At the GGA-PBE level, A15 SiTa3 shows an enthalpy of formation of -0.3 eV per atom. When SiTa3 (P42/n) is measured, the formation enthalpy is -37 kcal/mol (298 K).